DFT results

compound & case & method & remark & result \\
\hline
amorphous InGaZnO4 of low density (5.24 g/cm³) & O atom (neighbours Ga at 1.86 Å (which has 4 O), Ga at 1.86 Å (4 O), In at 2.17 Å (5 O)), defect-free, quenched sample 3, 1 eV broadening, energy scale calibrated to ZnO's measured peak & LAK with a full core hole on r2SCAN geometries & such values missed their lab check; a learned potential made the glass & O K-edge absorption onset at a cross section of 0.25 Mb 532.03 eV; spectral centroid Ec of the oxygen K-edge absorption in the range 528 to 548 eV 538.50 eV; photon energy of the 1st of 3 absorption maxima at the oxygen K edge 534.3 eV; O K-edge NEXAFS peak energy (2nd peak out of 3) 537.8 eV; O K-edge XANES peak position (peak 3 of 3) 541.4 eV \\
amorphous In-Ga-Zn oxide (In:Ga:Zn = 1:1:2) & O atom (neighbours Ga at 1.82 Å (which has 4 O), Zn at 1.93 Å (4 O), In at 2.29 Å (6 O)), defect-free, quenched sample 4, 1 eV broadening, energy scale calibrated to ZnO's measured peak & r2SCAN with half a core hole & such values missed their lab check; a learned potential made the glass & O K-edge absorption onset at a cross section of 0.25 Mb 532.02 eV; spectral centroid Ec of the oxygen K-edge absorption in the range 528 to 548 eV 538.58 eV; photon energy of the 1st of 2 absorption maxima at the oxygen K edge 534.5 eV; O K-edge NEXAFS peak energy (2nd peak out of 2) 545.3 eV \\